Calculated properties

We ran PBE+D3(BJ) on a Zn atom occupying an Al lattice site (Zn_Al) (site 1 of 3) in gallium aluminum oxide GaAl3O6 (R3) (1-in-12 replacement) (remark: doubtful: it includes the strain energy of another functional's geometry) and found that its substitution energy E_sub is 6.04 eV.
When a Ga atom occupying a Zn lattice site (Ga_Zn) (next to 1 S and 3 Se) in Zn2SSe (P6_3mc) (1-in-16 replacement) is calculated with PET-OMat-S (machine-learned potential), the substitution energy E_sub is 0.91 eV.
We ran optB88-vdW on a Nb atom occupying a Sc lattice site (Nb_Sc) in SrScB4C4 (P4/m) (1-in-4 replacement) (remark: doubtful: it includes the strain energy of another functional's geometry) and found that its substitution energy E_sub is 2.35 eV.
We ran DFT-r2SCAN on a Pd atom occupying a Cu lattice site (Pd_Cu) in cobalt copper silicide CoCuSi4 (R-3m) (1-in-4 replacement) and found that its substitution energy E_sub is -1.08 eV.
We ran DFT (LDA) on a Pb atom occupying an Al lattice site (Pb_Al) in Ga3AlP2As2 (P1) (1-in-4 replacement) (remark: doubtful: it includes the strain energy of another functional's geometry) and found that its substitution energy E_sub is 2.47 eV.
When a Hf atom occupying a Ge lattice site (Hf_Ge) in SnGeO4 (Cmmm) (1-in-4 replacement) is calculated with DFT-PBEsol (remark: doubtful), the substitution energy E_sub is -5.06 eV.
We ran r2SCAN+rVV10 on a vanadium atom occupying a Ti lattice site in zirconium titanium oxide ZrTiO4 (C2/m) (1-in-6 replacement) (remark: doubtful: it includes the strain energy of another functional's geometry) and found that its substitution energy E_sub is 2.27 eV.
When a Li atom occupying a Cu lattice site (Li_Cu) in lautite (CuAsS) (1-in-8 replacement) is calculated with DFT-PBE, the substitution energy E_sub is -1.50 eV.
We ran DFT-r2SCAN on a Se atom occupying an As lattice site (Se_As) in palladium arsenide PdAs2 (Pa-3) (1-in-16 replacement) and found that its substitution energy E_sub is -0.07 eV.
We ran optB88-vdW on a Pt atom occupying a Li lattice site (Pt_Li) (site 1 of 2) in lithium niobium osmium oxide Li2NbOsO6 (R3) (1-in-8 replacement) (remark: doubtful: it includes the strain energy of another functional's geometry) and found that its substitution energy E_sub is 5.74 eV.
When Co substituting for Mg (4-fold site) in Mg2AlN2I (I-4m2) (1 in 10) is calculated with DFT-r2SCAN, the substitution energy E_sub is 2.55 eV.
We ran PET-OMat-S+D3(BJ) (machine-learned potential) on Ta substituting for Zr (site 2 of 2) in ZrSnSSe3 (Cm) (1 in 6) and found that its substitution energy E_sub is 1.58 eV.
We ran DFT-PBEsol on Sn substituting for Si in CoNi3Si8 (Pm-3m) (1 in 16) (remark: doubtful: it includes the strain energy of another functional's geometry) and found that its substitution energy E_sub is 1.47 eV.
We ran DFT-PBE on a S atom occupying an O lattice site (S_O) (site 4 of 6) in cadmium zinc oxide CdZn5O6 (P3m1) (1-in-24 replacement) and found that its substitution energy E_sub is 1.92 eV.
When a Ga atom occupying a Zn lattice site (Ga_Zn) (next to 4 S) in Zn5S3Se2 (I-4m2) (1-in-25 replacement) is calculated with MACE-MPA-0 (machine-learned potential), the substitution energy E_sub is 0.61 eV.
When an As atom occupying a Te lattice site (As_Te) (site 5 of 6) in mercury zinc telluride Hg2ZnTe3 (P1) (1-in-12 replacement) is calculated with DFT-r2SCAN, the substitution energy E_sub is 0.96 eV.